LiTl2SbS4 (I-4) | HSE06 | calculated smallest valence-to-conduction band separation at the same k-point: 2.68 eV | calculated band gap including spin-orbit coupling: 2.38 eV | calculated lowest direct energy gap with spin–orbit effects: 2.63 eV
Cu8GeS6 (Pmn21, no. 31) | r2SCAN | average electron effective mass: 0.31 m_e
K3CeNp2S6 (C2/m, no. 12) | r2SCAN+rVV10 | electron effective mass for density of states calculations: 0.79 m_e | CB effective density of states at 300 K: 1.8e+19 cm⁻³ | splitting between the lowest CB and the next like-spin CB: 0.29 eV | energy separation to the opposite-spin conduction band minimum: 0.41 eV | DOS effective mass m*_DOS (holes): 19 m_e | N_V (300 K): 2.1e+21 cm⁻³
Li3PoO3(OH) (P21/m, no. 11) | HSE06 | calculated smallest valence-to-conduction band separation at the same k-point: 5.13 eV | calculated band gap including spin-orbit coupling: 4.44 eV | calculated lowest direct energy gap with spin–orbit effects: 4.65 eV